Computed values

With rev-vdW-DF2//r2SCAN+rVV10, we obtain for the reaction Mo(NtBu)2(NMe2)2 → Mo(NtBu)(NMe2)2* + NtBu* (Mo(NtBu)2(NMe2)2 = bis(tert-butylimido)bis(dimethylamido)molybdenum) at a full inhibitor layer of acetylacetone (enol) (bound by Hacac → C5H7O2* + ½ H2; 2.7 per nm²) on clean (110) surface of tungsten (1.48 nm² surface unit cell) (remark: not checked against measurements; from a constrained structure, not a true saddle) a transition-state level, with the zero of energy at the separated reactants of 7.89 eV, an E<sub>a</sub> from the adsorbed state of 8.62 eV and a change in transition-state energy on inhibition, inhibited minus uninhibited, most favourable site on each surface of 12.34 eV. Calculations on the reaction O-H* + Ru(EtCp)2 → O-Ru(EtCp)* + EtCpH (Ru(EtCp)2 = bis(ethylcyclopentadienyl)ruthenium) at a full inhibitor layer of (dimethylamino)trimethylsilane (bound by SiMe3(NMe2) + H* → SiC3H9* + C2H7N; 2.5 per nm²), less one molecule per cell, on (101) surface of α-cristobalite SiO<sub>2</sub> with 4.9 single Si-OH groups per nm² (1.63 nm² surface unit cell) with HSE06-D3(BJ)//r2SCAN+rVV10 (remark: not checked against measurements; from a constrained structure, not a true saddle) yield a transition-state level, with the zero of energy at the separated reactants of 1.81 eV and an E<sub>a</sub> from the adsorbed state of 2.70 eV. With optB88-vdW//r2SCAN+rVV10, we obtain for the reaction Mo(cht)(CO)3 → Mo(cht)(CO)2* + CO (Mo(cht)(CO)3 = tricarbonyl(cycloheptatriene)molybdenum) at a full inhibitor layer of acetic acid (bound by AcOH + OH* → C2H3O2* + H2O; 5.4 per nm²), less one molecule per cell, on amorphous Al2O3 with 7.2 OH per nm² (1.11 nm² cell) (remark: not checked against measurements; a spectator ligand has slipped on or left its metal; one patch of a glass that a learned potential made; the reference layer relaxed to a lower form; the slab has a lower form) a transition-state level, with the zero of energy at the separated reactants of 1.63 eV, an E<sub>a</sub> from the adsorbed state of 2.70 eV, a change in transition-state energy on inhibition, inhibited minus uninhibited, most favourable site on each surface of 1.49 eV, a reaction energy to the adsorbed products, relative to the separated reactants of 1.60 eV and an overall reaction energy, separated reactants to separated products of 1.56 eV. With r2SCAN+rVV10, we obtain for the reaction MoOF4 → MoOF3* + F* (opening one of the surface's Si-N bonds) on a-Si<sub>3</sub>N<sub>4</sub> with 4.3 NH<sub>2</sub>/nm² and 4.3 NH/nm² (1.16 nm² surface unit cell) (remark: this method missed its lab check on barriers; its edge-sharing tetrahedra may be unusually reactive; one patch of a glass that a learned potential made; the slab has a lower form) a transition-state level, with the zero of energy at the separated reactants of -0.79 eV. Calculations on the reaction Ru(cymene)(chd) → C16H21Ru* + H* (by C-H scission; Ru(cymene)(chd) = (1,3-cyclohexadiene)(p-cymene)ruthenium) at a full inhibitor layer of acetic acid (bound by AcOH → C2H3O2* + ½ H2; 7.6 per nm²), less one molecule per cell, on clean (0001) surface of ruthenium (1.57 nm² surface unit cell) with r2SCAN+rVV10 (remark: not checked against measurements) yield a transition-state level, with the zero of energy at the separated reactants of 0.99 eV, an E<sub>a</sub> from the adsorbed state of 1.57 eV, a change in transition-state energy on inhibition, inhibited minus uninhibited, most favourable site on each surface of 3.36 eV and a reaction energy to the adsorbed products, relative to the separated reactants of 0.44 eV. With r2SCAN+rVV10, we obtain for the reaction O-[C4H12NSi]* + HfCpCl3 → O-Hf(C5H5)Cl2* + [C4H12NSi]Cl (HfCpCl3 = trichloro(cyclopentadienyl)hafnium) at a full inhibitor layer of bis(dimethylamino)dimethylsilane (bound by SiMe2(NMe2)2 + H* → SiC4H12N* + C2H7N; 1.7 per nm²), less one molecule per cell, on amorphous HfO2 with 6.7 OH per nm² (1.19 nm² cell) (remark: not checked against measurements; one patch of a glass that a learned potential made) a transition-state level, with the zero of energy at the separated reactants of 1.09 eV, an E<sub>a</sub> from the adsorbed state of 2.40 eV, a reaction energy to the adsorbed products, relative to the separated reactants of -0.50 eV and an overall reaction energy, separated reactants to separated products of 0.31 eV.